First-principles data

Formula	Space group	Functional	Remark	Static dielectric constant ε_0	lab value
HfO8SiTiZr	No. 44	DFT-PBEsol	-	88.3	-
ordered AlP0.25Sb0.5As0.25	No. 8	DFT-PBE	doubtful	12.6	-
Zr3TiO8	P-43m	DFT-PBE	-	32.6	-
Ba2LaO6P	No. 225	DFT-PBEsol	-	20.9	-
Cu3In2O6Sc	No. 12	DFT-PBEsol	doubtful	10.6	-
BC2P	No. 17	DFT-PBEsol	doubtful	9.1	-
ScAlN2	P-4m2	DFT-PBEsol	-	11.0	-
In2N5Sc2Y	No. 107	DFT-PBE	doubtful	94.7	-
α-quartz-type AsGaO4	No. 152	DFT-PBEsol	-	6.5	-
Li8OS3	No. 221	DFT-PBE	-	11.9	-
SiGe2N4	Fd-3m	DFT-PBE	-	16.2	-
ordered Cs0.25K0.75F	No. 221	DFT-PBEsol	-	12.2	-
AgAs2AuK4	No. 12	DFT-PBEsol	doubtful	12.7	-
CsK2Cl3	C2/m	DFT (LDA)	-	9.2	-
Zn3CdTe2Se2	Fmm2	DFT-PBE	doubtful	12.7	-
zircon GeO4Th	-	r²SCAN+D3(BJ)	-	13.4	-
MgO3Si	No. 12	DFT-PBE	-	7.8	MgO3Si (phase not stated): static permittivity 6 (ceramic, at 1 MHz)
AlBP2	No. 8	DFT-PBE	-	11.0	-
Mg4I7Br	P3m1	PBE+D3(BJ)	-	7.3	-
Hf2ZrTiO8	P-42m	DFT-PBE	-	32.2	-
C6Si5Sn	No. 8	DFT-PBEsol	-	11.2	-
ordered CuAl0.5Ga0.5S2	No. 82	DFT-PBE	doubtful	9.9	-
ordered Rb2Se0.5S0.5	No. 123	DFT-PBE	-	6.6	-
ordered Na0.25Li0.75F	No. 221	r²SCAN+D4	-	19.7	-
ordered Si0.5Ge0.5C	No. 8	DFT-PBEsol	-	10.9	-
Hf2O8SnZr	No. 121	DFT-PBEsol	-	84.6	-
MgS3Te3Zn5	No. 157	DFT-r2SCAN	doubtful	9.9	-
ordered MgSn0.5Si0.5N2	No. 7	DFT-PBEsol	-	9.8	-
ordered KBr0.75Cl0.25	No. 221	DFT-r2SCAN	-	5.1	-
ordered BiOI0.25Br0.75	No. 6	DFT-PBEsol	-	26.1	-
Al5GaN6	P31m	DFT-PBEsol	-	8.9	-
Ca4Sb2Se	No. 187	DFT-PBEsol	doubtful	15.6	-